Relaxed structures from a DFT study of these cases, among others:
- the reaction O(surface) + H2S(g) → S(surface) + H2O(g) on initially bare α-Al2O3(0001), after replacing 0.7 O per nm² by S
- the reaction O(surface) + 1/2 S2(g) → S(surface) + 1/2 O2(g) on initially bare α-Al2O3(0001), after replacing 0.7 O per nm² by S
- the reaction O(surface) + H2S(g) → S(surface) + H2O(g) on initially bare α-Al2O3(0001), after replacing 2.9 O per nm² by S
- the reaction O(surface) + 1/2 S2(g) → S(surface) + 1/2 O2(g) on initially bare α-Al2O3(0001), after replacing 2.9 O per nm² by S
- the reaction O(surface) + H2S(g) → S(surface) + H2O(g) on initially bare α-Al2O3(0001), after replacing 5.1 O per nm² by S
- the reaction O(surface) + 1/2 S2(g) → S(surface) + 1/2 O2(g) on initially bare α-Al2O3(0001), after replacing 5.1 O per nm² by S
- the reaction O(surface) + H2S(g) → S(surface) + H2O(g) on initially bare α-Al2O3(0001), after replacing 7.3 O per nm² by S
- the reaction O(surface) + 1/2 S2(g) → S(surface) + 1/2 O2(g) on initially bare α-Al2O3(0001), after replacing 7.3 O per nm² by S

They can include metastable forms and reference structures, such as a clean host or a free molecule. Learned potentials proposed many of the starting structures, and made any amorphous part.

The surface at one coverage (Al56O83S), relaxed in r2SCAN+rVV10 with the first 35 atoms held:
140
Lattice="12.5758 0 0 -6.2879 10.891 0 0 0 26" pbc="T T F"
Al 0.001 0 2
Al 8.085 1.556 2
Al 3.594 3.112 2
Al -0.897 4.668 2
Al 7.187 6.224 2
Al 2.696 7.78 2
Al -1.796 9.335 2
O 11.002 0.59 2.137
O 1.299 1.069 2.137
O 3.871 1.453 2.137
O 6.511 2.146 2.137
O 9.383 2.625 2.137
O -0.621 3.009 2.137
O 2.019 3.702 2.137
O 4.892 4.181 2.137
O 7.464 4.565 2.137
O -2.472 5.258 2.137
O 0.401 5.737 2.137
O 2.972 6.121 2.137
O 5.612 6.814 2.137
O -4.091 7.293 2.137
O -1.519 7.677 2.137
O 1.121 8.369 2.137
O 3.994 8.848 2.137
O 6.565 9.233 2.137
O -3.37 9.925 2.137
O -0.498 10.404 2.137
O 2.074 10.789 2.137
Al 5.391 1.038 3.002
Al 0.899 2.594 3.002
Al 8.984 4.149 3.002
Al 4.492 5.705 3.002
Al 0.001 7.261 3.002
Al -4.491 8.817 3.002
Al 3.594 10.373 3.002
Al 2.696 0.52 3.286
Al 10.78 2.073 3.281
Al 6.289 3.63 3.286
Al 1.801 5.185 3.285
Al -2.696 6.743 3.278
Al 5.39 8.297 3.284
Al 0.9 9.856 3.28
O 4.278 0.068 4.281
O 6.793 0.559 4.279
O 9.597 0.931 4.279
O -0.214 1.617 4.276
O 2.299 2.127 4.299
O 5.105 2.497 4.294
O 7.873 3.171 4.277
O 10.382 3.671 4.272
O 0.617 4.045 4.287
O 3.38 4.724 4.299
O 5.887 5.218 4.29
O 8.694 5.6 4.276
O -1.119 6.289 4.269
O 1.402 6.784 4.277
O 4.201 7.152 4.285
O 6.975 7.841 4.273
O -3.088 8.342 4.278
O -0.289 8.716 4.277
O 2.482 9.397 4.275
O 4.997 9.894 4.28
O -4.776 10.269 4.278
Al 0.004 0 5.174
Al 8.088 1.552 5.175
Al 3.601 3.111 5.206
Al -0.91 4.667 5.155
Al 7.184 6.222 5.165
Al 2.693 7.783 5.169
Al -1.798 9.343 5.171
Al 5.397 1.042 5.591
Al 0.896 2.592 5.591
Al 8.977 4.14 5.581
Al 4.498 5.704 5.618
Al -0.009 7.278 5.567
Al -4.488 8.815 5.578
Al 3.601 10.366 5.581
O 0.181 5.648 6.43
O 8.383 0.092 6.475
O 11.181 0.471 6.477
O 1.114 0.969 6.464
O 3.88 1.666 6.476
O 6.702 2.03 6.47
O 9.206 2.522 6.473
O -0.624 3.215 6.456
O 2.208 3.619 6.54
O 7.476 4.764 6.47
O -2.307 5.142 6.467
O 2.972 6.299 6.491
O 5.811 6.708 6.454
O 8.31 7.199 6.471
O -1.509 7.886 6.47
O 1.301 8.251 6.459
O 3.814 8.738 6.468
O 6.583 9.435 6.472
O -3.191 9.81 6.469
O -0.675 10.308 6.478
O 4.675 4.104 6.563
Al 1.7 5.221 7.371
Al 2.7 0.507 7.457
Al 10.785 2.066 7.473
Al 6.299 3.63 7.495
Al -2.691 6.743 7.465
Al 5.405 8.288 7.457
Al 0.917 9.833 7.466
Al -0.933 4.657 7.732
Al 7.201 6.222 7.731
Al -1.788 9.328 7.75
Al 0.009 0.001 7.757
Al 8.095 1.547 7.753
Al 3.624 3.092 7.837
Al 2.724 7.745 7.756
O 0.604 4.253 8.549
O 6.997 0.418 8.624
O 9.617 1.125 8.618
O -0.382 1.535 8.617
O 2.458 1.957 8.591
O 5.173 2.633 8.595
O 7.702 3.067 8.627
O -2.022 3.551 8.622
O 6.114 5.124 8.617
O 8.72 5.808 8.611
O -1.295 6.185 8.607
O 1.557 6.649 8.56
O 4.253 7.347 8.595
O 6.796 7.735 8.627
O -2.907 8.222 8.619
O -0.268 8.909 8.62
O 2.311 9.269 8.618
O 5.178 9.776 8.615
O -4.762 10.462 8.613
O -2.19 10.844 8.621
Al 5.419 0.985 8.795
Al 0.913 2.608 8.802
Al 8.983 4.15 8.779
Al -0.002 7.252 8.784
Al -4.482 8.807 8.769
Al 3.599 10.355 8.758
Al 4.649 5.79 9.143
S 3.163 4.472 9.783

The surface at one coverage (Al56O80S4), relaxed in r2SCAN+rVV10 with the first 35 atoms held:
140
Lattice="12.5758 0 0 -6.2879 10.891 0 0 0 26" pbc="T T F"
Al 0.001 0 2
Al 8.085 1.556 2
Al 3.594 3.112 2
Al -0.897 4.668 2
Al 7.187 6.224 2
Al 2.696 7.78 2
Al -1.796 9.335 2
O 11.002 0.59 2.137
O 1.299 1.069 2.137
O 3.871 1.453 2.137
O 6.511 2.146 2.137
O 9.383 2.625 2.137
O -0.621 3.009 2.137
O 2.019 3.702 2.137
O 4.892 4.181 2.137
O 7.464 4.565 2.137
O -2.472 5.258 2.137
O 0.401 5.737 2.137
O 2.972 6.121 2.137
O 5.612 6.814 2.137
O -4.091 7.293 2.137
O -1.519 7.677 2.137
O 1.121 8.369 2.137
O 3.994 8.848 2.137
O 6.565 9.233 2.137
O -3.37 9.925 2.137
O -0.498 10.404 2.137
O 2.074 10.789 2.137
Al 5.391 1.038 3.002
Al 0.899 2.594 3.002
Al 8.984 4.149 3.002
Al 4.492 5.705 3.002
Al 0.001 7.261 3.002
Al -4.491 8.817 3.002
Al 3.594 10.373 3.002
Al 2.699 0.515 3.268
Al 10.782 2.08 3.282
Al 6.286 3.633 3.268
Al 1.795 5.197 3.289
Al -2.697 6.744 3.291
Al 5.383 8.289 3.283
Al 0.901 9.845 3.292
O 5.113 2.478 4.247
O 3.393 4.713 4.225
O -4.769 10.261 4.249
O 4.272 0.062 4.253
O 6.799 0.553 4.282
O 9.585 0.935 4.314
O -0.24 1.638 4.282
O 2.289 2.119 4.251
O 7.885 3.171 4.291
O 10.386 3.652 4.326
O 0.589 4.061 4.299
O 5.92 5.212 4.272
O 8.707 5.59 4.29
O -1.118 6.272 4.308
O 1.39 6.797 4.312
O 4.228 7.173 4.272
O 6.977 7.836 4.298
O -3.091 8.317 4.294
O -0.315 8.709 4.269
O 2.451 9.407 4.34
O 4.993 9.921 4.261
Al 0.024 0.005 5.092
Al 8.066 1.561 5.137
Al 3.605 3.108 5.102
Al 7.22 6.207 5.202
Al -1.821 9.344 5.192
Al -0.917 4.677 5.263
Al 2.698 7.793 5.362
Al 4.525 5.655 5.543
Al -0.035 7.282 5.519
Al 5.345 1.027 5.575
Al 0.927 2.61 5.589
Al 8.995 4.146 5.604
Al -4.467 8.788 5.629
Al 3.568 10.391 5.629
O 1.089 0.95 6.37
O 3.841 1.659 6.394
O 6.654 2.042 6.423
O 2.203 3.654 6.374
O 4.703 4.027 6.404
O 3.116 6.339 6.357
O 5.803 6.64 6.437
O 6.526 9.472 6.407
O -3.187 9.81 6.432
O -0.721 10.306 6.403
O 7.48 4.726 6.5
O -2.321 5.106 6.525
O 8.224 7.181 6.541
O -1.514 7.85 6.518
O 3.804 8.832 6.471
O 8.358 0.078 6.608
O 11.144 0.463 6.553
O 9.211 2.441 6.568
O -0.521 3.273 6.558
O 0.279 5.672 6.576
O 1.149 8.197 6.592
Al 5.339 8.257 7.006
Al 2.02 5.338 7.193
Al 2.708 0.486 7.437
Al 10.919 2.122 7.371
Al 6.236 3.638 7.4
Al 0.738 9.875 7.375
Al 0.087 0.053 7.642
Al 3.483 3.013 7.617
Al -2.731 6.741 7.583
Al 7.867 1.527 7.68
Al -1.846 9.322 7.845
Al 7.066 6.244 7.88
Al -0.766 4.592 8.034
Al 0.154 7.265 8.186
O 2.325 1.984 8.426
O 3.176 4.563 8.503
O -4.777 10.457 8.522
O 4.114 0.025 8.556
O 6.889 0.431 8.629
O -0.497 1.407 8.63
O 7.678 2.997 8.631
O 10.516 3.45 8.634
O 5.995 5.02 8.627
O -1.222 6.213 8.592
O -3.042 8.252 8.611
O -0.225 8.908 8.585
O 5.009 2.743 8.664
Al 8.948 4.126 8.684
O 8.635 5.792 8.674
O 1.55 6.385 8.73
S 6.096 8.007 9.125
O 0.591 4.005 9.191
Al 5.326 1.02 9.352
Al 0.897 2.212 9.446
Al -4.369 9.038 9.478
Al 4.67 4.398 9.575
Al 1.966 5.045 9.795
O 1.441 1.748 10.987
Al 2.734 0.675 11.261
S 3.5 4.974 11.363
S 4.854 1.311 11.47
S -3.994 9.445 11.586

The surface at one coverage (Al56O80S4), relaxed in r2SCAN+rVV10 with the first 35 atoms held:
140
Lattice="12.5758 0 0 -6.2879 10.891 0 0 0 26" pbc="T T F"
Al 0.001 0 2
Al 8.085 1.556 2
Al 3.594 3.112 2
Al -0.897 4.668 2
Al 7.187 6.224 2
Al 2.696 7.78 2
Al -1.796 9.335 2
O 11.002 0.59 2.137
O 1.299 1.069 2.137
O 3.871 1.453 2.137
O 6.511 2.146 2.137
O 9.383 2.625 2.137
O -0.621 3.009 2.137
O 2.019 3.702 2.137
O 4.892 4.181 2.137
O 7.464 4.565 2.137
O -2.472 5.258 2.137
O 0.401 5.737 2.137
O 2.972 6.121 2.137
O 5.612 6.814 2.137
O -4.091 7.293 2.137
O -1.519 7.677 2.137
O 1.121 8.369 2.137
O 3.994 8.848 2.137
O 6.565 9.233 2.137
O -3.37 9.925 2.137
O -0.498 10.404 2.137
O 2.074 10.789 2.137
Al 5.391 1.038 3.002
Al 0.899 2.594 3.002
Al 8.984 4.149 3.002
Al 4.492 5.705 3.002
Al 0.001 7.261 3.002
Al -4.491 8.817 3.002
Al 3.594 10.373 3.002
Al 2.699 0.516 3.269
Al 10.781 2.08 3.279
Al 6.285 3.632 3.271
Al 1.797 5.197 3.29
Al -2.697 6.744 3.29
Al 5.383 8.289 3.284
Al 0.901 9.844 3.293
O 3.393 4.712 4.231
O -4.77 10.262 4.248
O 4.271 0.064 4.255
O 6.799 0.554 4.282
O 9.585 0.935 4.308
O -0.239 1.639 4.277
O 2.291 2.121 4.253
O 5.11 2.478 4.253
O 7.884 3.172 4.291
O 10.384 3.654 4.322
O 0.593 4.062 4.297
O 5.919 5.212 4.277
O 8.707 5.591 4.292
O -1.117 6.274 4.306
O 1.391 6.796 4.313
O 4.228 7.171 4.276
O 6.977 7.835 4.299
O -3.092 8.318 4.291
O -0.313 8.71 4.268
O 2.453 9.405 4.343
O 4.992 9.918 4.257
Al 0.021 0.007 5.085
Al 8.068 1.56 5.134
Al 3.603 3.109 5.116
Al -0.915 4.678 5.249
Al 7.219 6.207 5.204
Al -1.821 9.342 5.19
Al 2.7 7.788 5.368
Al -0.033 7.282 5.522
Al 5.342 1.028 5.578
Al 0.926 2.612 5.585
Al 8.996 4.15 5.605
Al 4.525 5.653 5.551
Al -4.468 8.79 5.629
Al 3.569 10.384 5.625
O 1.092 0.959 6.366
O 3.837 1.659 6.411
O 6.651 2.043 6.428
O 2.201 3.641 6.393
O 4.704 4.024 6.417
O 3.111 6.331 6.363
O 5.802 6.643 6.448
O 6.52 9.473 6.399
O -3.187 9.811 6.427
O -0.718 10.306 6.4
O 11.144 0.466 6.53
O -0.529 3.275 6.537
O 7.482 4.728 6.5
O -2.31 5.111 6.52
O 8.226 7.182 6.543
O -1.515 7.855 6.509
O 3.809 8.829 6.479
O 8.362 0.08 6.6
O 9.209 2.442 6.558
O 0.281 5.672 6.574
O 1.153 8.196 6.594
Al 5.346 8.26 7.022
Al 2.016 5.33 7.207
Al 10.911 2.128 7.348
Al 2.701 0.483 7.441
Al 6.24 3.638 7.404
Al 0.744 9.875 7.37
Al 0.08 0.06 7.623
Al 3.478 2.999 7.647
Al -2.725 6.748 7.583
Al 7.872 1.527 7.676
Al -1.84 9.322 7.836
Al 7.08 6.246 7.88
Al -0.779 4.61 7.995
Al 0.168 7.27 8.203
O 4.117 0.026 8.542
O 2.322 1.971 8.488
O 3.181 4.561 8.51
O -4.792 10.454 8.488
O 6.902 0.426 8.621
O -0.515 1.412 8.601
O 7.684 2.994 8.633
O 10.518 3.458 8.62
O 6.008 5.022 8.624
O -1.217 6.224 8.588
O -3.029 8.253 8.612
O -0.22 8.912 8.583
O 5.009 2.738 8.704
Al 8.951 4.125 8.709
O 8.646 5.791 8.677
O 1.564 6.393 8.744
O 0.596 4.027 9.125
S 6.141 8.01 9.146
Al 5.34 0.994 9.356
Al 0.849 2.234 9.437
Al -4.328 9.079 9.477
Al 4.676 4.422 9.572
Al 1.968 5.039 9.804
O -3.879 9.684 10.996
Al 2.832 0.41 11.264
S 3.533 5.004 11.359
S 4.931 1.067 11.501
S 1.174 1.839 11.555

The surface at one coverage (Al56O77S7), relaxed in r2SCAN+rVV10 with the first 35 atoms held:
140
Lattice="12.5758 0 0 -6.2879 10.891 0 0 0 26" pbc="T T F"
Al 0.001 0 2
Al 8.085 1.556 2
Al 3.594 3.112 2
Al -0.897 4.668 2
Al 7.187 6.224 2
Al 2.696 7.78 2
Al -1.796 9.335 2
O 11.002 0.59 2.137
O 1.299 1.069 2.137
O 3.871 1.453 2.137
O 6.511 2.146 2.137
O 9.383 2.625 2.137
O -0.621 3.009 2.137
O 2.019 3.702 2.137
O 4.892 4.181 2.137
O 7.464 4.565 2.137
O -2.472 5.258 2.137
O 0.401 5.737 2.137
O 2.972 6.121 2.137
O 5.612 6.814 2.137
O -4.091 7.293 2.137
O -1.519 7.677 2.137
O 1.121 8.369 2.137
O 3.994 8.848 2.137
O 6.565 9.233 2.137
O -3.37 9.925 2.137
O -0.498 10.404 2.137
O 2.074 10.789 2.137
Al 5.391 1.038 3.002
Al 0.899 2.594 3.002
Al 8.984 4.149 3.002
Al 4.492 5.705 3.002
Al 0.001 7.261 3.002
Al -4.491 8.817 3.002
Al 3.594 10.373 3.002
Al 2.688 0.516 3.261
Al 10.79 2.073 3.279
Al 6.29 3.633 3.275
Al 1.801 5.223 3.283
Al -2.696 6.73 3.275
Al 5.375 8.288 3.289
Al 0.918 9.843 3.294
O 9.601 0.937 4.232
O 7.846 3.171 4.245
O 5.008 9.891 4.239
O 4.273 0.067 4.312
O 6.768 0.563 4.297
O -0.211 1.639 4.268
O 2.318 2.129 4.286
O 5.093 2.466 4.311
O 10.394 3.674 4.306
O 0.607 4.074 4.278
O 3.373 4.716 4.256
O 5.886 5.197 4.29
O 8.708 5.585 4.31
O -1.131 6.302 4.271
O 1.394 6.809 4.293
O 4.219 7.152 4.305
O 6.999 7.794 4.276
O -3.099 8.313 4.27
O -0.302 8.74 4.279
O 2.483 9.398 4.297
O -4.747 10.303 4.281
Al 8.117 1.566 5.058
Al 3.619 3.147 5.143
Al -1.809 9.302 5.121
Al -0.926 4.72 5.185
Al 7.186 6.158 5.194
Al 6.256 10.843 5.201
Al 2.696 7.795 5.403
Al 0.922 2.706 5.487
Al 5.366 1.024 5.644
Al 4.482 5.709 5.608
Al 0.026 7.298 5.609
Al -4.463 8.709 5.579
Al 3.575 10.368 5.588
Al 9.009 4.13 5.658
O 6.686 9.442 6.34
O 8.326 0.099 6.383
O 11.134 0.413 6.414
O 0.962 1.159 6.435
O 9.092 2.502 6.414
O 0.234 5.659 6.414
O 2.996 6.282 6.425
O -3.139 9.763 6.395
O 2.224 3.553 6.468
O 4.676 4.027 6.474
O 7.458 4.744 6.491
O -2.258 5.123 6.544
O 5.811 6.695 6.464
O -1.535 7.88 6.451
O 1.242 8.302 6.506
O 3.86 8.822 6.476
O 3.777 1.586 6.588
O 6.58 2.013 6.571
O -0.504 3.232 6.557
O 8.297 7.157 6.576
O -0.719 10.361 6.627
Al 2.458 0.39 6.942
Al 5.459 8.4 7.027
Al 1.86 5.198 7.216
Al -0.63 1.61 7.308
Al 6.26 3.64 7.426
Al 0.93 9.839 7.406
Al 8.099 1.545 7.497
Al -2.722 6.726 7.59
Al -1.709 9.195 7.692
Al 3.484 3.054 7.758
Al -0.826 4.744 7.795
Al 7.186 6.25 7.849
O -4.384 10.784 8.495
O 0.772 4.576 8.565
O 3.137 4.755 8.61
O 6.113 5.094 8.619
O -1.231 6.342 8.607
O 7.772 0.308 8.733
O 7.711 2.893 8.717
O 8.717 5.684 8.701
O -2.948 8.397 8.677
O -0.196 8.986 8.658
O 5.003 2.96 8.783
O -1.869 3.694 8.873
O -0.344 1.458 9.036
S 6.316 8.053 9.123
O 2.732 2.156 9.22
Al 9.011 4.046 9.265
Al -0.051 7.379 9.324
Al -4.319 9.274 9.425
Al 4.689 4.737 9.466
Al 1.356 1.108 9.803
Al 7.492 1.485 10.038
Al 1.774 4.623 10.046
Al -1.175 2.636 10.124
Al 4.233 2.202 10.268
S 1.531 6.818 10.643
S 9.279 2.561 11.132
S 5.721 0.902 11.189
S 0.608 3.05 11.35
S -4.403 10.447 11.323
S 3.879 4.18 11.424

The surface at one coverage (Al56O77S7), relaxed in r2SCAN+rVV10 with the first 35 atoms held:
140
Lattice="12.5758 0 0 -6.2879 10.891 0 0 0 26" pbc="T T F"
Al 0.001 0 2
Al 8.085 1.556 2
Al 3.594 3.112 2
Al -0.897 4.668 2
Al 7.187 6.224 2
Al 2.696 7.78 2
Al -1.796 9.335 2
O 11.002 0.59 2.137
O 1.299 1.069 2.137
O 3.871 1.453 2.137
O 6.511 2.146 2.137
O 9.383 2.625 2.137
O -0.621 3.009 2.137
O 2.019 3.702 2.137
O 4.892 4.181 2.137
O 7.464 4.565 2.137
O -2.472 5.258 2.137
O 0.401 5.737 2.137
O 2.972 6.121 2.137
O 5.612 6.814 2.137
O -4.091 7.293 2.137
O -1.519 7.677 2.137
O 1.121 8.369 2.137
O 3.994 8.848 2.137
O 6.565 9.233 2.137
O -3.37 9.925 2.137
O -0.498 10.404 2.137
O 2.074 10.789 2.137
Al 5.391 1.038 3.002
Al 0.899 2.594 3.002
Al 8.984 4.149 3.002
Al 4.492 5.705 3.002
Al 0.001 7.261 3.002
Al -4.491 8.817 3.002
Al 3.594 10.373 3.002
Al 2.7 0.515 3.261
Al 10.781 2.079 3.275
Al 6.286 3.636 3.275
Al 1.798 5.211 3.285
Al -2.694 6.745 3.282
Al 5.375 8.288 3.292
Al 0.907 9.833 3.301
O 2.295 2.106 4.248
O 3.374 4.705 4.238
O 4.272 0.07 4.261
O 6.797 0.559 4.301
O 9.615 0.959 4.328
O -0.23 1.622 4.269
O 5.12 2.476 4.285
O 7.895 3.159 4.305
O 10.377 3.667 4.308
O 0.617 4.052 4.264
O 5.899 5.21 4.273
O 8.703 5.601 4.283
O -1.125 6.291 4.271
O 1.392 6.8 4.286
O 4.209 7.158 4.313
O 6.956 7.838 4.308
O -3.114 8.322 4.279
O -0.321 8.721 4.256
O 2.486 9.425 4.317
O 5.002 9.928 4.271
O -4.766 10.263 4.25
Al 0.041 0 5.086
Al 8.089 1.54 5.145
Al 3.579 3.093 5.127
Al -0.882 4.704 5.154
Al 7.192 6.201 5.188
Al -1.822 9.327 5.159
Al 2.66 7.776 5.407
Al 5.357 1.014 5.581
Al 0.909 2.612 5.551
Al 9.026 4.177 5.614
Al 4.423 5.696 5.574
Al -0.016 7.296 5.607
Al -4.478 8.792 5.621
Al 3.601 10.368 5.63
O 1.121 0.995 6.38
O -0.586 3.272 6.387
O 2.218 3.529 6.425
O 4.649 4.051 6.389
O 7.49 4.737 6.422
O 2.973 6.263 6.441
O 6.522 9.495 6.406
O -3.19 9.822 6.406
O -0.715 10.301 6.416
O 3.863 1.661 6.451
O 6.728 2.055 6.481
O -2.274 5.181 6.485
O 0.253 5.683 6.461
O 5.774 6.604 6.483
O 8.21 7.188 6.542
O -1.574 7.895 6.465
O 1.225 8.291 6.455
O 3.842 8.81 6.487
O 8.4 0.101 6.553
O 11.142 0.497 6.614
O 9.203 2.502 6.691
Al 5.379 8.251 7.048
Al 6.19 3.683 7.155
Al 1.899 5.124 7.295
Al 0.789 9.783 7.309
Al 2.727 0.478 7.383
Al 10.941 2.218 7.369
Al -2.747 6.81 7.531
Al 0.089 0.146 7.636
Al 7.985 1.479 7.726
Al 3.579 3.073 7.739
Al -0.838 4.797 7.728
Al -1.837 9.3 7.767
Al 7.111 6.17 7.889
O -4.776 10.478 8.424
O 5.199 2.608 8.513
O 0.686 4.307 8.483
O -2.171 10.882 8.544
O 6.991 0.294 8.556
O -0.386 1.579 8.597
O -1.908 3.598 8.59
O 3.159 4.582 8.594
O 6.277 4.76 8.587
O 8.714 5.799 8.644
O -1.268 6.272 8.645
O -3.031 8.291 8.64
O -0.254 8.883 8.579
O 2.468 1.933 8.719
Al 9.188 4.245 9.118
Al 5.459 0.887 9.187
Al 0.852 2.719 9.197
Al -0.02 7.311 9.222
S 6.2 7.933 9.153
Al -4.361 9.14 9.457
S 8.021 2.615 9.874
Al 5.71 3.716 9.95
Al 2.847 4.952 10.301
S 1.79 6.962 10.298
Al 2.866 1.256 10.576
S 5.033 1.573 11.218
S 1.593 3.098 11.263
S 4.756 5.056 11.396
S -4.09 10.191 11.378

The surface at one coverage (Al56O74S10), relaxed in r2SCAN+rVV10 with the first 35 atoms held:
140
Lattice="12.5758 0 0 -6.2879 10.891 0 0 0 26" pbc="T T F"
Al 0.001 0 2
Al 8.085 1.556 2
Al 3.594 3.112 2
Al -0.897 4.668 2
Al 7.187 6.224 2
Al 2.696 7.78 2
Al -1.796 9.335 2
O 11.002 0.59 2.137
O 1.299 1.069 2.137
O 3.871 1.453 2.137
O 6.511 2.146 2.137
O 9.383 2.625 2.137
O -0.621 3.009 2.137
O 2.019 3.702 2.137
O 4.892 4.181 2.137
O 7.464 4.565 2.137
O -2.472 5.258 2.137
O 0.401 5.737 2.137
O 2.972 6.121 2.137
O 5.612 6.814 2.137
O -4.091 7.293 2.137
O -1.519 7.677 2.137
O 1.121 8.369 2.137
O 3.994 8.848 2.137
O 6.565 9.233 2.137
O -3.37 9.925 2.137
O -0.498 10.404 2.137
O 2.074 10.789 2.137
Al 5.391 1.038 3.002
Al 0.899 2.594 3.002
Al 8.984 4.149 3.002
Al 4.492 5.705 3.002
Al 0.001 7.261 3.002
Al -4.491 8.817 3.002
Al 3.594 10.373 3.002
Al 2.675 0.518 3.284
Al 10.805 2.066 3.284
Al 6.283 3.636 3.272
Al 1.801 5.206 3.28
Al -2.698 6.744 3.274
Al 5.383 8.305 3.297
Al 0.908 9.838 3.268
O 9.579 0.959 4.245
O 3.399 4.714 4.246
O 4.263 0.09 4.278
O 6.764 0.568 4.268
O -0.206 1.643 4.301
O 2.327 2.132 4.255
O 5.135 2.492 4.301
O 7.885 3.158 4.327
O 10.389 3.664 4.324
O 0.62 4.059 4.278
O 5.907 5.195 4.28
O 8.708 5.588 4.317
O -1.145 6.305 4.286
O 1.385 6.802 4.264
O 4.224 7.156 4.288
O 6.991 7.8 4.281
O -3.108 8.322 4.283
O -0.336 8.736 4.264
O 2.464 9.414 4.276
O 5.008 9.908 4.263
O -4.771 10.259 4.287
Al 8.072 1.504 5.06
Al 3.609 3.124 5.143
Al -1.852 9.36 5.098
Al -0.872 4.687 5.164
Al 7.182 6.184 5.176
Al 2.682 7.784 5.336
Al -6.267 10.88 5.351
Al 5.381 1.091 5.604
Al 0.945 2.586 5.584
Al 9.002 4.137 5.637
Al 4.488 5.69 5.574
Al -0.038 7.313 5.575
Al -4.507 8.816 5.612
Al 3.604 10.365 5.55
O 8.312 0.129 6.387
O 11.113 0.474 6.377
O 1.149 1.013 6.428
O 2.24 3.625 6.408
O 0.207 5.698 6.39
O 3.018 6.309 6.38
O 5.819 6.669 6.435
O 1.225 8.252 6.409
O 3.782 8.833 6.434
O 6.6 9.383 6.443
O -0.664 10.389 6.436
O 3.889 1.698 6.476
O -0.51 3.287 6.543
O 4.708 4.063 6.482
O 7.495 4.734 6.524
O -2.257 5.132 6.503
O -1.617 7.975 6.495
O -3.203 9.855 6.458
O 6.705 2.031 6.586
O 9.336 2.514 6.626
O 8.282 7.232 6.608
Al 5.326 8.342 7.034
Al 1.856 5.252 7.142
Al 11.049 1.992 7.175
Al 0.916 9.736 7.238
Al 2.654 0.622 7.299
Al -2.707 6.662 7.365
Al 6.203 3.608 7.508
Al 8.155 1.553 7.595
Al -1.732 9.522 7.61
Al 3.521 3.174 7.74
Al -0.784 4.895 7.811
Al 7.12 6.246 7.825
O 2.34 2.043 8.534
O 0.803 4.702 8.549
O -0.244 9.146 8.537
O 3.184 4.898 8.567
O 6.116 5.008 8.639
O -1.313 6.481 8.563
O 8.694 5.878 8.661
O -2.58 10.663 8.668
O 4.943 2.765 8.768
O 7.782 2.949 8.793
O -1.918 3.798 8.819
S 8.58 0.062 9.183
S 5.629 7.775 9.191
S 11.863 1.059 9.306
Al 8.969 4.276 9.254
Al 4.661 5.683 9.346
Al -0.444 7.693 9.581
Al 1.328 1.883 9.93
Al 1.833 5.079 9.956
Al 7.804 1.813 10.289
Al -1.335 2.962 10.3
S 1.564 7.204 10.398
Al -2.113 10.524 10.374
Al 4.511 2.642 10.486
S -2 8.464 11.023
S 0.564 3.577 11.315
S 3.986 4.691 11.294
S 2.858 1.153 11.412
S 5.988 1.204 11.374
S 9.22 3.297 11.363
